First-principles data

crystal	symmetry	system	theory	remark	result	measured
SbTe	P-3m1	Ti substituting for Sb (site 3 of 3), 1 in 18	r2SCAN	doubtful: it includes the strain energy of another functional's geometry	energy of substitution 0.8 eV	-
LiBr	F-43m, no. 216	iodine atom occupying a bromine lattice site (IBr), substituted fraction x = 1/27	HSE06	-	calculated max. energy gap near E_F 5.770 eV; calculated E_gap (HOMO-LUMO) 5.770 eV	undoped LiBr (NaCl structure, Fm-3m): band gap 7.6 eV
BaNi₃	P6₃/mmc, no. 194	-	PET-OMat-S (machine-learned potential)	without LO-TO splitting	top zone-centre optical mode 255 cm-1	-
NbW	P4/nmm, no. 129	(100) slab, slab thickness = 11.3 Å	MACE-MPA-0 (machine-learned potential)	-	surface energy γ 2.6 J/m2	-
In₄GaAl₂As₇	R3m, no. 160	neutral vacant arsenic site (VAs) (site 2 of 7), 42-atom supercell, elemental reference states	LDA	doubtful: it includes the strain energy of another functional's geometry	E_f 3.0 eV	-
Ag₅Al₇	Pm, no. 6	neutral vacant silver site (VAg) (site 3 of 4), 24 atoms per supercell	r2SCAN	-	average outward relaxation of the first-neighbor shell around the defect -0.054 Å; largest host-atom relaxation distance 0.111 Å	-
GeSi₂	P2/m, no. 10	phosphorus atom occupying a silicon lattice site (PSi) (next to 2 Ge and 2 Si), substituted fraction x = 1/16	PBEsol	-	energy of substitution 0.2 eV	-
La2NiCuGe2	P-6m2	(11-20) surface, 8.3 Å film	r²SCAN+rVV10	-	work function 3.8 eV	-
Sr₂CdAs₂	Cmc2₁, no. 36	(100) slab, slab thickness = 6.6 Å	HSE06	-	VBM depth below vacuum 4.2 eV	-
Sr₈Te₃SeH₈	C2/m, no. 12	-	r2SCAN	doubtful	directional harmonic mean hole mass ⟨1/m_h*⟩⁻¹ 0.675 m0	-
GaAlS₃	Pnma, no. 62	neutral aluminum antisite on the gallium site (AlGa), 40 atoms per supercell	optB86b-vdW	-	calculated max. energy gap near E_F 2.763 eV; calculated E_gap (HOMO-LUMO) 2.763 eV	-
LaGaSe2	Pmc21	(010) surface, 11.6 Å film	PBEsol	-	CBM depth below vacuum 2.9 eV	-